formula	symmetry	system	functional	remark	result
Hf3ZrO8	P-4m2	-	SCAN	doubtful: it includes the strain energy of another functional's geometry	formation energy -3.86 eV per atom
TaW$_{2}$Ti$_{4}$Cr$_{2}$	C2/m	-	r²SCAN	-	density 10.09 g/cm³; mean distance to the nearest neighbour 2.576 Å; lattice constant a 12.80 Å; lattice constant b 4.474 Å; lattice constant c 5.264 Å; β of the conventional cell 112.9 °
Ti$_{3}$Ta$_{2}$AlC$_{2}$	P3m1	on the lattice of Zr3Ta2AlC2	PBEsol+DMFT	-	largest lasting moment of a d shell in the paramagnet 0.474 μB; largest instantaneous moment of a d shell 1.734 μB; mass enhancement of the quasiparticles 1.226
Y$_{2}$Si$_{2}$Se$_{7}$	C2/m	-	mBJ	-	calculated smallest direct gap 1.519 eV